Simulation summary

Within SCAN+rVV10, monoclinic GeBiSbTe₄ (space group Cm) (remark: doubtful: it includes the strain energy of another functional's geometry) is found to have a ΔE_f of -0.08 eV atom⁻¹.
Within GGA-PBEsol, a (1 0 0) slab of tetragonal Pt₄ZnAl₃ (space group I4/mmm) (thickness t = 6.0 Å) is found to have a surface energy γ of 1.76 J/m².